Simulation summary

With r2SCAN+rVV10 shifted to the HSE06 gap, we obtain for Cl6 Na1 Np1 Tl1 in P-31c an onset of direct absorption at 1 per μm of 3.12 eV, a calculated onset above band gap of 0.16 eV, an onset of direct absorption at 10 per μm of 4.53 eV, a direct absorption at 589 nm of 0.00 per μm and an efficiency of an ideal solar cell 0.5 μm thick by direct absorption of 2.3 %. Calculations on NaTlCO3 in C2/m with r2SCAN shifted to the HSE06 gap yield an onset of direct absorption at 1 per μm of 3.76 eV, a calculated onset above band gap of 0.85 eV, an onset of direct absorption at 10 per μm of 3.91 eV, a direct absorption at 589 nm of 0.00 per μm and an efficiency of an ideal solar cell 0.5 μm thick by direct absorption of 0.4 %. With r2SCAN shifted to the HSE06 gap, we obtain for F6 K1 Rb3 Tl2 in C2/m an onset of direct absorption at 1 per μm of 5.46 eV, a calculated onset above band gap of 0.46 eV, an onset of direct absorption at 10 per μm of 5.53 eV, a direct absorption at 589 nm of 0.00 per μm and an efficiency of an ideal solar cell 0.5 μm thick by direct absorption of 0.0 %. Calculations on Cm$_{3}$SbO$_{7}$ in Cmcm with r2SCAN shifted to the HSE06 gap yield an onset of direct absorption at 1 per μm of 3.90 eV, a calculated onset above band gap of 0.37 eV, an onset of direct absorption at 10 per μm of 5.02 eV, a direct absorption at 589 nm of 0.00 per μm and an efficiency of an ideal solar cell 0.5 μm thick by direct absorption of 0.3 %. With r2SCAN shifted to the HSE06 gap, we obtain for F9 K5 O4 U2 in C2/c an onset of direct absorption at 1 per μm of 5.59 eV, a calculated onset above band gap of 0.42 eV, an onset of direct absorption at 10 per μm of 6.10 eV, a direct absorption at 589 nm of 0.00 per μm and an efficiency of an ideal solar cell 0.5 μm thick by direct absorption of 0.0 %. Calculations on Cs5TlCl6 in C2/m with r2SCAN+rVV10 shifted to the HSE06 gap yield an onset of direct absorption at 1 per μm of 5.68 eV, a calculated onset above band gap of 0.01 eV, an onset of direct absorption at 10 per μm of 5.77 eV, a direct absorption at 589 nm of 0.00 per μm and an efficiency of an ideal solar cell 0.5 μm thick by direct absorption of 0.0 %. Calculations on KAl2Br7 in P21/c with r2SCAN+rVV10 shifted to the HSE06 gap yield an onset of direct absorption at 1 per μm of 5.60 eV, a calculated onset above band gap of 0.22 eV, an onset of direct absorption at 10 per μm of 6.22 eV, a direct absorption at 589 nm of 0.00 per μm and an efficiency of an ideal solar cell 0.5 μm thick by direct absorption of 0.0 %. With r2SCAN shifted to the HSE06 gap, we obtain for Ba2 Bi1 La1 O6 in I4/m an onset of direct absorption at 1 per μm of 4.12 eV, a calculated onset above band gap of 0.58 eV, an onset of direct absorption at 10 per μm of 4.34 eV, a direct absorption at 589 nm of 0.00 per μm and an efficiency of an ideal solar cell 0.5 μm thick by direct absorption of 0.0 %. Calculations on NaScNb(PO4)3 in R3c with r2SCAN shifted to the HSE06 gap yield an onset of direct absorption at 1 per μm of 4.34 eV, a calculated onset above band gap of 0.16 eV, an onset of direct absorption at 10 per μm of 4.56 eV, a direct absorption at 589 nm of 0.00 per μm and an efficiency of an ideal solar cell 0.5 μm thick by direct absorption of 0.0 %. With r2SCAN+rVV10 shifted to the HSE06 gap, we obtain for C12H34N2Nd2O26P4 in P-1 (remark: 4f levels left out) an onset of direct absorption at 1 per μm of 6.14 eV, a calculated onset above band gap of 0.54 eV, an onset of direct absorption at 10 per μm of 6.55 eV, a direct absorption at 589 nm of 0.00 per μm and an efficiency of an ideal solar cell 0.5 μm thick by direct absorption of 0.0 %. With r2SCAN+U shifted to the HSE06 gap, we obtain for B2 Co1 Li3 O6 in P-1 an onset of direct absorption at 1 per μm of 3.09 eV, a calculated onset above band gap of 0.01 eV, an onset of direct absorption at 10 per μm of 3.46 eV, a direct absorption at 589 nm of 0.00 per μm and an efficiency of an ideal solar cell 0.5 μm thick by direct absorption of 3.4 %. With r2SCAN shifted to the HSE06 gap, we obtain for La1 O12 P2 S1 Ta1 in Cc an onset of direct absorption at 1 per μm of 5.07 eV, a calculated onset above band gap of 0.29 eV, an onset of direct absorption at 10 per μm of 5.30 eV, a direct absorption at 589 nm of 0.00 per μm and an efficiency of an ideal solar cell 0.5 μm thick by direct absorption of 0.0 %. Calculations on MnI2·2H2O in C2/m with r2SCAN+U+rVV10 shifted to the HSE06 gap yield an onset of direct absorption at 1 per μm of 4.52 eV, a calculated onset above band gap of 0.26 eV, an onset of direct absorption at 10 per μm of 5.03 eV, a direct absorption at 589 nm of 0.00 per μm and an efficiency of an ideal solar cell 0.5 μm thick by direct absorption of 0.0 %. With r2SCAN shifted to the HSE06 gap, we obtain for F6 Fr2 Tc1 in P-3m1 an onset of direct absorption at 1 per μm of 4.54 eV, a calculated onset above band gap of 0.05 eV, an onset of direct absorption at 10 per μm of 7.42 eV, a direct absorption at 589 nm of 0.00 per μm and an efficiency of an ideal solar cell 0.5 μm thick by direct absorption of 0.0 %. Calculations on Rb4At3Br in Cmmm with r2SCAN+rVV10 shifted to the HSE06 gap yield an onset of direct absorption at 1 per μm of 4.05 eV, a calculated onset above band gap of 0.08 eV, an onset of direct absorption at 10 per μm of 5.08 eV, a direct absorption at 589 nm of 0.00 per μm and an efficiency of an ideal solar cell 0.5 μm thick by direct absorption of 0.0 %. With r2SCAN shifted to the HSE06 gap, we obtain for Mg1 O24 P6 Zr4 in Pc an onset of direct absorption at 1 per μm of 6.39 eV, a calculated onset above band gap of 0.02 eV, an onset of direct absorption at 10 per μm of 6.63 eV, a direct absorption at 589 nm of 0.00 per μm and an efficiency of an ideal solar cell 0.5 μm thick by direct absorption of 0.0 %. With r2SCAN shifted to the HSE06 gap, we obtain for Hg1 Na2 O8 S2 in C2/c an onset of direct absorption at 1 per μm of 4.94 eV, a calculated onset above band gap of 0.69 eV, an onset of direct absorption at 10 per μm of 5.51 eV, a direct absorption at 589 nm of 0.00 per μm and an efficiency of an ideal solar cell 0.5 μm thick by direct absorption of 0.0 %. With r2SCAN shifted to the HSE06 gap, we obtain for Ge2 O7 Sc1 Y1 in C2 an onset of direct absorption at 1 per μm of 6.01 eV, a calculated onset above band gap of 0.06 eV, an onset of direct absorption at 10 per μm of 6.80 eV, a direct absorption at 589 nm of 0.00 per μm and an efficiency of an ideal solar cell 0.5 μm thick by direct absorption of 0.0 %. Calculations on Ba1 Br4 Li2 in I-42d with r2SCAN+rVV10 shifted to the HSE06 gap yield an onset of direct absorption at 1 per μm of 5.87 eV, a calculated onset above band gap of 0.10 eV, an onset of direct absorption at 10 per μm of 6.58 eV, a direct absorption at 589 nm of 0.00 per μm and an efficiency of an ideal solar cell 0.5 μm thick by direct absorption of 0.0 %. With r2SCAN+U shifted to the HSE06 gap, we obtain for Cd1 Mn1 O3 in R-3 an onset of direct absorption at 1 per μm of 3.16 eV, a calculated onset above band gap of 0.10 eV, an onset of direct absorption at 10 per μm of 3.30 eV, a direct absorption at 589 nm of 0.00 per μm and an efficiency of an ideal solar cell 0.5 μm thick by direct absorption of 2.9 %. Calculations on bismuth orthoniobate (BiNbO$_{4}$) in C2/c with r2SCAN shifted to the HSE06 gap yield an onset of direct absorption at 1 per μm of 3.81 eV, a calculated onset above band gap of 0.10 eV, an onset of direct absorption at 10 per μm of 3.92 eV, a direct absorption at 589 nm of 0.00 per μm and an efficiency of an ideal solar cell 0.5 μm thick by direct absorption of 0.2 %. With r2SCAN shifted to the HSE06 gap, we obtain for Au1 O6 Yb3 in P-1 an onset of direct absorption at 1 per μm of 3.55 eV, a calculated onset above band gap of 0.02 eV, an onset of direct absorption at 10 per μm of 4.01 eV, a direct absorption at 589 nm of 0.00 per μm and an efficiency of an ideal solar cell 0.5 μm thick by direct absorption of 1.0 %. Calculations on potassium octahydridotriborate (KB$_{3}$H$_{8}$) in P2$_{1}$/m with r2SCAN shifted to the HSE06 gap yield an onset of direct absorption at 1 per μm of 7.64 eV, a calculated onset above band gap of 0.28 eV, an onset of direct absorption at 10 per μm of 7.74 eV, a direct absorption at 589 nm of 0.00 per μm and an efficiency of an ideal solar cell 0.5 μm thick by direct absorption of 0.0 %. With r2SCAN+rVV10 shifted to the HSE06 gap, we obtain for Ag1 Cl5 Cs1 Pu1 in C2/c an onset of direct absorption at 1 per μm of 3.58 eV, a calculated onset above band gap of 0.13 eV, an onset of direct absorption at 10 per μm of 6.01 eV, a direct absorption at 589 nm of 0.00 per μm and an efficiency of an ideal solar cell 0.5 μm thick by direct absorption of 0.7 %.